With r²SCAN+rVV10, we obtain for BeSeO4 (space group P3121) a shear modulus G of 42 GPa and a Young's modulus of elasticity of 101 GPa.

With r²SCAN's bands fitted to HSE06's (with spin-orbit coupling), we obtain for LaOSe (space group I4$_1$/acd) (temperature: 900, bands: hse06, carriers: electrons, doping: 19) a band-gap energy of the bands employed, from HSE06 with spin-orbit coupling (SOC) of 1.39 eV.

With r²SCAN with the gap of G0W0 from r²SCAN, with independent particles, we obtain for CdZn2TeIBr3 (space group Imm2) (gap: G0W0, wavelength: 193, period: 100, width: 30, height: 150) a n$_{film}$(193 nm) of 2.51 and a film extinction coefficient at 193 nm of 1.01.

Calculations on AgCdGaTe$_3$ (space group Cm) with HSE06 yield a calculated minimum direct band gap of 0.75 eV.

Calculations on Na$_6$Cu$_3$Ti$_2$GeO$_{12}$ (space group P-1) with HSE06, on the structure from r²SCAN+U yield an electronic contribution to the dielectric constant of 3.75.

With rev-vdW-DF2, we obtain for Al(NH$_3$)Br$_3$ (space group R3m) a volume per atom of 20 Å3/atom.

Calculations on LaGdCuO$_4$ (space group Pbcm) with r²SCAN+U yield a maximum local moment m$_{max}$ of 6.84 μ_B, a saturation magnetic polarisation J$_s$ of 0.00 T and a magnetic energy difference ΔE = E$_{other}$ − E$_{FM}$ (lowest-energy other order) of -92 meV per magnetic atom.

Calculations on B2O3 (space group Fdd2) with HSE06 yield a calculated energy band gap of 7.7 eV. In experiments on B2O3 (amorphous), the optical gap is 7.2 eV.

With HSE06, we obtain for AgCuNiO$_4$ (space group P2/m) a calculated energy band gap of 0.2 eV.

Calculations on Co3Ga3O8 (space group R-3m) with r²SCAN yield a mass density of 6.04 g cm⁻³, an energy relative to competing phases of 8 meV per atom and an E$_{coh}$ of 4.96 eV atom⁻¹.

With Meep, on r²SCAN with the gap of HSE06, we obtain for lithium thiophosphate (Li$_3$PS$_4$) (space group Pna2$_1$) (gap: HSE06, wavelength: 193, period: 100, width: 30, height: 150) an extinction ratio of the wire grid at 193 nm of 30.0 dB and a pass-axis transmittance of the wire grid at 193 nm of 28 %.

Calculations on BaCaMg4Bi4 (space group P-3m1) with r²SCAN yield a net magnetization of 0.0 Bohr magnetons per atom.

Calculations on CaV$_4$O$_{11}$ (space group C2/m) with r²SCAN yield a volume per atom of 15 Å3/atom.

Calculations on AgIn2AsTe2 (space group I-4m2) with HSE06 yield a calculated minimum direct band gap of 0.52 eV.

With HSE06, with r²SCAN's spin-orbit correction, we obtain for CeMgSbN (space group P4/nmm) a calculated band gap energy E$_g$ of the photodiode material of 0.59 eV.

Calculations on BaLaAgO2 (space group Cmcm) (carriers: holes) with HSE06 with spin-orbit coupling where it matters, averaged at 300 K, over all directions yield an avg. m$_h$* at the HSE06 level of 0.33 m0.

Calculations on CaZn$_3$BiSb$_2$Te (space group P-3m1) with r²SCAN yield a net magnetization of 0.0 Bohr magnetons per atom.

Calculations on CaYIr$_3$Zn (space group R3m) with r²SCAN yield a volume per atom of 18 Å3/atom.

Calculations on Sc9Ti3Mo8Ge4Si12 (space group Pm) with r²SCAN yield a net magnetization of 0.0 Bohr magnetons per atom.

With r²SCAN+rVV10, we obtain for ZnIn5O8 (space group F-43m) a reflectance difference between polarizations at 555 nm of 0 points.

With r²SCAN, we obtain for a (01-15)-oriented SrPt$_2$Si surface (space group R-3m) a work function φ of 3.5 eV.

Calculations on Be$_5$Si$_2$N$_6$ (space group C2/c) with HSE06 yield a calculated energy band gap of 5.9 eV.

With Boltzmann equation in PET-MAD, on a structure that the potential relaxed and DFT didn't, we obtain for YPaO4 (space group I41/amd) (temperature: 300) an off-diagonal fraction κ$_{OD}$/κ$_L$ at 300 K (phonon Boltzmann transport, MLFF) of 17.68 %, a Γ$_{4ph}$/Γ$_{total}$ of heat-carrying modes (300 K, BTE, ML potential) of 2.6 %, a Λ$_{50}$ at 300 K (phonon BTE, MLIP) of 5.3 nm, a MLIP lattice thermal conductivity in the a direction at 300 K from the phonon BTE of 5.66 W/(m K), a MLIP-BTE κ$_l$ ∥ b at 300 K of 5.66 W/(m K) and a lattice thermal conductivity along the c axis at 300 K (BTE, MLIP) of 5.48 W/(m K).

With r²SCAN, we obtain for MgZn2As2 (space group P42/nmc) a lattice thermal conductivity along [001] at 300 K obtained by solving the BTE with r2SCAN force constants of 1.69 W/(m K).